At the r2SCAN level, Co segregated at the Σ3 (112)[11̄0] symmetric tilt grain boundary in fcc Rh (substituting for Rh 1.4 Å from the boundary plane, one solute atom per 0.71 nm²) (remark: this method missed its lab check) shows a segregation energy from a substitutional site in bulk Rh (negative if bound) of -0.12 eV.